Simulation summary

compound  space group  system  method  result
NiPd2Te2  Ibam  compare: mixture  BEEF-vdW against the same mixture relaxed again  energy in BEEF-vdW above the mixture of its competing phases 1 meV per atom
(10-14) Sc2InS surface  R-3m  -  r2SCAN meta-GGA  surface energy 0.83 J/m²
In3VO6  R-3  -  HSE06 hybrid DFT  formation energy -1.89 eV per atom
(010) Na2CdGeS4 surface  Pmn21  -  r2SCAN meta-GGA  surface energy 0.25 J/m²
PdSbO4  I41md  -  r2SCAN meta-GGA  shear modulus 67 GPa; Young's modulus 179 GPa
ZnIn2SeS3  P2/m  -  r²SCAN+rVV10  formation energy -0.80 eV per atom
(100) MgHf3N4 surface  Pm-3m  slab: large  r2SCAN meta-GGA  adsorption energy of NH3 by r2SCAN -0.97 eV
Pd5AgSn3  P63/mcm  (10-10) surface  RPBE  work function 4.48 eV
HfCrCo  Amm2  -  r2SCAN meta-GGA  shear modulus 52 GPa; Young's modulus 134 GPa
Li2Ag6Al  P42/mnm  -  r2SCAN meta-GGA  density 7.84 g/cm³; energy above competing phases 5 meV/atom; cohesive energy 2.81 eV/atom; states at Fermi level 0.29 per eV per atom
(001) Ba5In4Bi5 surface  P4nc  -  r2SCAN meta-GGA  adsorption energy of whole NH3 in r2SCAN -0.56 eV
Ca7MnV8O16  C2  -  HSE06 hybrid DFT  magnetic moment 0.16 μB per atom